Calculated properties

Formula; Symmetry; Case; Functional; Result
Cu3Au-type Ir3Nb; -; constrained to the ZrIr3 lattice; DFT (PBE); "DOS within ~0.2 eV of EF 0.424 states/eV per atom; mean carrier speed at the Fermi energy 5.651 10⁵ m/s; VRH shear modulus G 178.7 GPa; Young's modulus E in the Hill approximation 434.7 GPa; elastic tensor component C11 442.2 GPa; elastic tensor component C12 162.5 GPa"
AsGa4N3; No. 215; -; DFT (LDA); V/N 13.5 Å³/atom
ordered Hf0.5Ti0.5TaO4; No. 35; -; DFT (PBEsol); calculated bandgap 0.00 eV
ordered Mg2Hf0.5Ti0.5Se4; No. 17; -; MS2; conduction-band effective mass 1.05 m_0